Computed values

Formula; Space group; Case; Method; Result; lab value
wurtzite CdTe; P63mc; -; LDA; m_h* (harmonic average over directions) 0.110 m0; CdTe (F-43m): hole mass 0.63 m_e
CoNiSi2Ge2; P4/mmm; 2 + 2 superlattice; PET-OMat-S (machine-learned potential); compression modulus 135 GPa; -